DFT results

## Mo3V2Nb [No. 123]
r²SCAN results
imaginary part of the dielectric constant due to interband transitions at 0.5 eV: 74
imaginary part of the dielectric constant due to interband transitions at 0.75 eV: 42
imaginary part of the dielectric constant due to interband transitions at 1 eV: 33
imaginary part of the dielectric constant due to interband transitions at 1.25 eV: 32
imaginary part of the dielectric constant due to interband transitions at 1.5 eV: 31
imaginary part of the dielectric constant due to interband transitions at 2 eV: 27

## Pd2Mg9Sr [No. 141]
r²SCAN results
imaginary part of the dielectric constant due to interband transitions at 0.5 eV: 126
imaginary part of the dielectric constant due to interband transitions at 0.75 eV: 62
imaginary part of the dielectric constant due to interband transitions at 1 eV: 37
imaginary part of the dielectric constant due to interband transitions at 1.25 eV: 24
imaginary part of the dielectric constant due to interband transitions at 1.5 eV: 17
imaginary part of the dielectric constant due to interband transitions at 2 eV: 9.9

## Ag5PdLa6 [No. 65]
r²SCAN results
imaginary part of the dielectric constant due to interband transitions at 0.5 eV: 42
imaginary part of the dielectric constant due to interband transitions at 0.75 eV: 26
imaginary part of the dielectric constant due to interband transitions at 1 eV: 20
imaginary part of the dielectric constant due to interband transitions at 1.25 eV: 17
imaginary part of the dielectric constant due to interband transitions at 1.5 eV: 14
imaginary part of the dielectric constant due to interband transitions at 2 eV: 10

## RhNi9Fe2 [No. 123]
r²SCAN results
imaginary part of the dielectric constant due to interband transitions at 3 eV: 14
imaginary part of the dielectric constant due to interband transitions at 5 eV: 4.7